Formula & System & Functional & Remark & Result \\
\hline
bare W(110) slab & reaction ZrCp(NMe2)3 → C11H22N3Zr* + H* (by C-H scission; ZrCp(NMe2)3 = (cyclopentadienyl)tris(dimethylamido)zirconium) at a full inhibitor layer of butanethiol (bound by BuSH → C4H9S* + ½ H2; 6.1 per nm²), less one molecule per cell,, 1.48 nm² cell, gas at 10 Pa & transition-state theory on rev-vdW-DF2//r2SCAN+rVV10 & not checked against measurements; from a constrained structure, not a true saddle; the reference layer relaxed to a lower form; with estimated vibrations & Arrhenius activation energy E_a with the adsorbed state as initial state, T = 250 °C 5.08 eV; base-10 logarithm of the unimolecular rate constant from the adsorbed state in s⁻¹ at 250 °C -41.0; decadic logarithm of the reaction probability per incident molecule at 250 °C -55.8 \\
2×1-reconstructed Si(100) with both atoms of each dimer terminated by one Cl apiece & reaction Ru(tmm)(CO)3 → Ru(tmm)(CO)2* + CO (Ru(tmm)(CO)3 = tricarbonyl(trimethylenemethane)ruthenium), 1.18 nm² cell, gas at 10 Pa & transition-state theory on optB88-vdW//r2SCAN+rVV10 & r2SCAN+rVV10 missed its lab check on sticking probabilities & Arrhenius activation energy E_a with the adsorbed state as initial state, T = 250 °C 1.72 eV; base-10 logarithm of the unimolecular rate constant from the adsorbed state in s⁻¹ at 250 °C -2.6; log10(k_rev/s⁻¹) at 250 °C 8.2; decadic logarithm of the reaction probability per incident molecule at 250 °C -15.9 \\